We ran rev-vdW-DF2 on NbSnS4 (space group C2/m) and found that its E_f is -0.8 eV/atom.
We ran PBEsol on monoclinic Ga₂Al₂P₃As (space group Pm, monoclinic) (+3.6% biaxial strain parallel to (100)) and found that its hole eff. mass (directional harmonic avg.) is 0.217 m_e, its strain-induced change in total energy is 28.64 meV atom⁻¹ and its direction-averaged in-plane stress σip (positive for tension) is 5.841 GPa.
When monoclinic indium gallium nitride InGaN₂ (space group Cm, monoclinic) is calculated with PBEsol, the hole eff. mass (directional harmonic avg.) is 0.221 m_e.
We ran r2SCAN+rVV10 on MnFeCoNi (space group Pmm2) (+1.6% biaxial strain in the (001) plane) and found that its electronic DOS in a window of about ±0.2 eV centered on the Fermi energy is 0.770 states/eV per atom, its avg. Fermi velocity vF is 3.289 10⁵ m/s, its spin polarisation of the electronic states near the Fermi level is -54.55 % and its max. atomic spin moment ms is 3.281 Bohr magnetons.
When tetragonal barium lead zirconium oxide Ba₂PbZr₃O₉ (space group P4/mmm, tetragonal) (under 10 GPa) is calculated with PET-MAD-S 1.6 (machine-learned potential), the average volume per atom is 14 Å³/atom.
We ran PW91+U on tetragonal Li₄ZrTiSi₂O₁₀ (space group P4mm, tetragonal) (-2.4% biaxial strain parallel to (001)) and found that its hole eff. mass (directional harmonic avg.) is 1.623 m_e.
When monoclinic lanthanum scandium aluminum nitride LaSc₂AlN₄ (space group P2/m, monoclinic) is calculated with PBE, the average volume per atom is 13 Å³/atom.
We ran PBE on hexagonal tantalum niobium carbide TaNbC₂ (space group P6̄m2, hexagonal) (under 10 GPa) and found that its electronic DOS in a window of about ±0.2 eV centered on the Fermi energy is 0.432 states/eV per atom and its avg. Fermi velocity vF is 6.088 10⁵ m/s.